With r2SCAN+rVV10, we obtain for Bi2 Li2 Th1 (P-3m1) (1 GPa) a m<sub>h</sub>* (harmonic average over directions) of 0.278 m_e.
With DFT-PBEsol, we obtain for Fe4 Ga1 Ir2 Sn1 (P-4m2) a v<sub>t</sub> (polycrystal) of 2.093 km/s and an elastic-constant Debye temperature T<sub>D</sub> of 296.9 K.